Computed values

formula; system; functional; remark; result
amorphous SiO2 with 4.1 Si-CH3 per nm²; one impact of a neutral 25 eV Ar atom, incident along the normal, aimed at a point 0.1 Å from the middle of the widest gap between the top atoms, on a line that passes 1.83 Å from O 1.7 Å below the top and 1.53 Å from O 2.5 Å below the top, slab at 0 K, depths below the host's highest atom, negative above it; r²SCAN molecular dynamics; "one trajectory, not a mean; a learned potential made the glass"; "projectile depth at 38.8 fs 2.04 Å; projectile depth at 44.8 fs 2.41 Å; projectile depth at 127.3 fs 2.76 Å; projectile depth at 286.3 fs 2.56 Å; projectile depth at 467.8 fs 1.52 Å; projectile depth at 637.3 fs -2.50 Å"
hydroxyl-covered monoclinic HfO2(001) with a bridging OH density of 7.6 × 10¹⁴ cm⁻²; "F atom (in ClF2; bonded to Cl) of reacted ClF3 (split into ClF2 (on Hf and O) and F (on Hf)), surface concentration Γ = 0.95 nm⁻²"; r²SCAN ΔSCF on r²SCAN+rVV10 geometries; "not checked against measurements; other products may be lower; less sure, as electrons probably drifted into a level that the hole pulls down"; "F 1s core-level shift vs. the mean of the 3 F atoms bonded to Cl in gas-phase ClF3 -1.81 eV; screening contribution to the F 1s CLS with respect to F bonded to Cl in ClF3(g), averaged over 3 such reference atoms -1.99 eV"